crystal & space group & case & theory & remark & result \\
\hline
K2Au4AsPSe8 & P222 & - & DFT (r2SCAN) & - & volumetric mass density 5.744 g/cm³; average nearest-neighbor distance 2.487 Å; cell parameter a 6.489 Å; b 8.295 Å; lattice parameter c 8.613 Å; average distance between P and its 4 nearest neighbours 2.242 Å \\
Ta3NbS8 & R-3m & - & DFT (r2SCAN) & doubtful: it includes the strain energy of another functional's geometry & energy relative to the composition-weighted average of TaS2 and NbS2 in their R-3m forms -2.728 meV/atom \\
orthorhombic MoSeTe & Imm2 & nanosheet, 2 monolayers & TASK & - & VBM depth below vacuum 4.94 eV \\
trigonal Mg6Se2STe3 & P31m & - & DFT (r2SCAN) & - & cell volume per atom 29.1 A^3/atom \\
monoclinic Ba5BiSbO2 & Cm & - & DFT-PBEsol & - & enthalpy of formation -1.72 eV per atom \\
orthorhombic ZrNb2VN4 & Pmm2 & - & DFT (r2SCAN) & - & enthalpy of formation -1.35 eV per atom \\
tetragonal SrPd2Ge2 & I4/mmm & K substituting for Sr, sublattice concentration 1/5 & DFT (r2SCAN) & - & DOS within ~0.4 eV of EF 0.503 states/eV per atom \\
Ba2Pt4Ga3Sb & C222 & neutral Sb-on-Pt antisite (site 1 of 3), 30-atom cell & DFT-PBEsol & - & DOS within ~0.4 eV of EF 0.413 states/eV per atom \\
RuIr8 & - & thin (110)-oriented layer, ~12 Å thick ({100} of the parent cubic lattice) & HISS & - & DOS within ~0.2 eV of EF 0.724 states/eV per atom \\
SnGe3O4 & P1 & - & rev-vdW-DF2 & - & energy relative to the composition-weighted average of GeO and SnO in their Pca21 forms -7.985 meV/atom \\
orthorhombic Ta2NbC3 & Cmcm & (001) face, 6.7 Å slab & DFT-PBEsol & - & surface energy σ 1.80 J m⁻² \\
trigonal ZrSn3S7Se & P3m1 & neutral interstitial Li atom, 36-atom supercell, elemental reference states & PET-MAD-S 1.6+D3(BJ) (machine-learned potential) & - & formation enthalpy -2.24 eV \\
tetragonal MgRuGa & I4mm & (110) face, 11.2 Å slab & DFT (r2SCAN) & - & average nearest-neighbor distance 2.578 Å; extent of the slab's atomic coordinates along the surface normal 9.149 Å; minimum interatomic distance 2.453 Å \\
orthorhombic V9Cu & Cmmm & (010) face, 4.0 Å slab & HSE03 & - & work function φ 4.40 eV \\
cubic MgInCl3 & Pm-3m & neutral antisite Cl on the In sublattice, 40 atoms per supercell & DFT (LDA) & doubtful: the cell's symmetry or starting geometry may have kept it from a lower structure & net spin magnetisation per cell 0.000 μB; largest local magnetic moment (spin contribution) 0.000 μB \\
YPdSn & P31m & neutral Sn-on-Pd antisite (next to 3 Sn and 6 Y), 27-atom cell & HISS & - & DOS within ~0.4 eV of EF 0.275 states/eV per atom \\
Ag3TeSe2SF & Cm & - & DFT-PBEsol & - & enthalpy of formation -0.25 eV per atom \\
triclinic Fe6PdPt3Ni4 & P1 & - & DFT (r2SCAN) & - & DOS within ~0.4 eV of EF 0.722 states/eV per atom; spin polarization near the Fermi level -62.65 %; largest local magnetic moment (spin contribution) 3.168 μB; energy relative to the composition-weighted average of Fe3Pt2Ni2 and Fe3Pd2Ni2 in their C2/m forms -1.58 meV/atom \\
tetragonal CaTi2Ir2 & I4/mmm & (100) face, 4.2 Å slab & BLYP & - & work function φ 2.19 eV \\
rutile-type iridium dioxide & - & Zr substituting for Ir, sublattice concentration 1/8 & OFR2 & - & DOS within ~0.4 eV of EF 0.457 states/eV per atom \\
CoNiAs & F-43m & - & DFT-PBEsol & without LO-TO splitting & top zone-centre optical mode 287 cm⁻¹ \\
rhombohedral Zn2HfGeO6 & R3 & - & DFT (LDA) & doubtful: it includes the strain energy of another functional's geometry & enthalpy of formation -2.45 eV per atom \\
monoclinic NbW3CoNi3Ge4 & Pm & - & SevenNet-0 (machine-learned potential) & - & cell volume per atom 13.9 A^3/atom \\
monoclinic Sn5Ge2Si5 & Pm & Bi substituting for Sn (next to 1 Ge and 3 Sn), sublattice concentration 1/10 & BEEF-vdW & - & DOS within ~0.4 eV of EF 0.191 states/eV per atom \\
trigonal Ti5TaAl2C4 & P-3m1 & neutral Ti-site vacancy (site 1 of 3), 48-atom supercell, elemental reference states & r²SCAN+SOC & doubtful: it includes the strain energy of another functional's geometry & formation enthalpy 5.11 eV \\
trigonal ScIn2Ga3N6 & P3m1 & - & DFT-PBEsol & - & second-order elastic constant C13 102.0 GPa; second-order elastic constant C33 274.4 GPa; second-order elastic constant C44 53.72 GPa; Poisson's ratio νH in the Hill approximation 0.315 \\
trigonal Pd13Al9 & P-3m1 & Co substituting for Pd (site 1 of 4), sublattice concentration 1/26 & DFT (r2SCAN) & - & cell parameter a 8.332 Å; lattice parameter c 5.405 Å; mean dopant–neighbour distance over the 14 closest atoms 2.854 Å; per-atom volume change ΔV/V0 -0.621 % \\
tetragonal LaInO & P4/nmm & neutral interstitial H atom, 24 atoms per supercell & AM05 & - & DOS within ~0.4 eV of EF 0.391 states/eV per atom \\
trigonal Hf2Ta2CN3 & P-3m1 & (11-20) face, 4.6 Å slab & DFT-PBEsol & - & work function φ 4.00 eV \\
HgTlCl & - & (100) film, about 9 Å thick (on the ordered crystal's own axes), with I for the outermost Cl & SCAN+rVV10 & - & VBM depth below vacuum 5.45 eV \\
orthorhombic TaW3S2Se6 & Pmm2 & neutral Se-site vacancy (site 1 of 3), 24 atoms per supercell & DFT (r2SCAN) & - & DOS within ~0.4 eV of EF 0.355 states/eV per atom \\
Ti & P6/mmm & Zn substituting for Ti (11-fold site), 1 in 36 & DFT (r2SCAN) & - & substitution energy E_sub 0.01 eV \\